{"compound": "amorphous InGaZnO4", "system": "O atom (bonded to 2 Ga and 1 Zn; 3.15 Å from the defect) at interstitial H (charge +1; as a hydroxyl; nearest metals Ga at 2.3 Å, Ga at 2.4 Å, Zn at 2.6 Å, Zn at 2.6 Å and Ga at 2.9 Å)", "method": "LAK on r2SCAN geometries", "remark": "such values missed their lab check; a learned potential made the glass", "¹⁷O quadrupolar coupling constant C_Q [MHz]": -5.41}